First-principles data

Compound, Case, Method, "Al–N distance in the transition state, breaking bond [Å]", "Transition-state imaginary-mode wavenumber with immobile slab atoms, sign dropped [cm⁻¹]", q_Bader(ads) at the TS [e], ΔE_ZPE‡ for the forward reaction [eV]
reaction Al(N(CH3)2)2Br* → Al(N(CH3)2)Br* + N(CH3)2* on Al-terminated D023-ZrAl3(110), -, rev-vdW-DF2, 2.87, 152, -1.40, -0.04
surface step Al(Me-amd)(C2H5)2* → Al(C2H5)2* + Me-amd* on the Al/Ru-terminated RuAl(110) surface, "Me-amd: N,N'-dimethylacetamidinate", rev-vdW-DF2, 2.39, 70, 0.07, 0.00